Computed values

We ran DFT-r2SCAN on He interstitial migration in vanadium disilicide (VSi2) [P6222, No. 180] (He at the maximum of the energy profile for [001] diffusion, with 1 V and 1 Si as neighbors) and found that its net Bader charge of helium is -0.17 e and its volume of the He atom's Bader basin is 3.6 Å³.

When He interstitial migration in titanium (Ti) [P63/mmc, No. 194] (rate-limiting transition state for 3D diffusion, He adjacent to 4 Ti) is calculated with DFT-r2SCAN, the net Bader charge of helium is -0.20 e and the volume of the He atom's Bader basin is 4.8 Å³.